DFT results

SnGe3C2 (space group Cm)
functional: hybrid DFT (HSE06)
calculated band gap E_g: 0.00 eV

Ti2SiSb3 (space group P-4m2)
functional: DFT-PBEsol
formation enthalpy: -0.45 eV per atom